{"compound": "barium cobalt silver nitride Ba2CoAgN", "space_group": "P4/mmm", "method": "DFT (r2SCAN)", "unit-cell parameter a [angstrom]": 5.794, "cell length c [angstrom]": 3.530}
{"compound": "lanthanum copper oxide La3CuO6", "space_group": "Cmc2_1", "method": "DFT (r2SCAN)", "unit-cell parameter a [angstrom]": 9.367, "b lattice parameter [angstrom]": 11.78, "cell length c [angstrom]": 5.731}
{"compound": "SeO2", "space_group": "Pmc2_1", "system": "P substituting for Se (site 2 of 2), 1 out of 8", "method": "HSE06+D3", "unit-cell parameter a [angstrom]": 5.049, "b lattice parameter [angstrom]": 4.526, "cell length c [angstrom]": 7.753, "avg. dopant–NN distance (3 neighbors) [angstrom]": 1.552, "ΔV/V (per-atom volumes) [%]": -0.428}
{"compound": "ZnAl2O4 spinel", "system": "Fe substituting for Al, 1 out of 16", "method": "hybrid DFT (HSE06)", "unit-cell parameter a [angstrom]": 8.104, "avg. dopant–NN distance (6 neighbors) [angstrom]": 2.007, "ΔV/V (per-atom volumes) [%]": 0.851}
{"compound": "rhodium platinum oxide RhPtO2", "space_group": "R-3m", "method": "DFT (r2SCAN)", "unit-cell parameter a [angstrom]": 3.004, "cell length c [angstrom]": 18.31, "density [g/cm^3]": 11.49, "average distance from each atom to its closest neighbor [angstrom]": 2.008, "mean interatomic distance between platinum and its 2 nearest neighbouring atoms [angstrom]": 2.001}
{"compound": "Zr5Sb3Se", "space_group": "P6_3/mcm", "system": "Bi substituting for Sb, 1 out of 12", "method": "DFT (r2SCAN)", "unit-cell parameter a [angstrom]": 8.570, "cell length c [angstrom]": 6.127, "avg. dopant–NN distance (13 neighbors) [angstrom]": 3.267, "ΔV/V (per-atom volumes) [%]": 0.464}
{"compound": "yavapaiite-type BaZrP2O8", "system": "N substituting for O (site 3 of 3), 1 out of 24", "method": "hybrid DFT (HSE06)", "unit-cell parameter a [angstrom]": 8.710, "b lattice parameter [angstrom]": 5.345, "cell length c [angstrom]": 7.939, "⟨dNN⟩ at the dopant site [angstrom]": 1.636, "ΔV/V (per-atom volumes) [%]": 1.381}
{"compound": "YPtP", "space_group": "P-6m2", "method": "DFT (r2SCAN)", "unit-cell parameter a [angstrom]": 4.097, "cell length c [angstrom]": 3.929, "density [g/cm^3]": 9.158, "average distance from each atom to its closest neighbor [angstrom]": 2.602, "closest atom–atom distance [angstrom]": 2.365}
{"compound": "Ga3AlP2Sb2", "space_group": "R3m", "method": "DFT (r2SCAN)", "unit-cell parameter a [angstrom]": 4.106, "cell length c [angstrom]": 40.38, "density [g/cm^3]": 4.576, "average distance from each atom to its closest neighbor [angstrom]": 2.444, "closest atom–atom distance [angstrom]": 2.355}
{"compound": "La-Ru-Ir-Pt compound La8RuIrPt2", "space_group": "P2/m", "method": "DFT-PBEsol", "unit-cell parameter a [angstrom]": 6.735, "b lattice parameter [angstrom]": 8.498, "cell length c [angstrom]": 6.765}
{"compound": "yttrium cobalt silicide YCo9Si2", "space_group": "I4_1/amd", "system": "Al substituting for Si, 1 out of 4", "method": "DFT (r2SCAN)", "unit-cell parameter a [angstrom]": 9.584, "cell length c [angstrom]": 6.430, "avg. dopant–NN distance (10 neighbors) [angstrom]": 2.447, "ΔV/V (per-atom volumes) [%]": 0.784}
{"compound": "hafnium zirconium sulfide Hf3ZrS8", "space_group": "C2/m", "system": "As substituting for S (site 4 of 4), 6.25% As-doped", "method": "r2SCAN+D3(BJ)", "unit-cell parameter a [angstrom]": 24.18, "b lattice parameter [angstrom]": 3.643, "cell length c [angstrom]": 6.314, "avg. dopant–NN distance (3 neighbors) [angstrom]": 2.672, "ΔV/V (per-atom volumes) [%]": -0.412}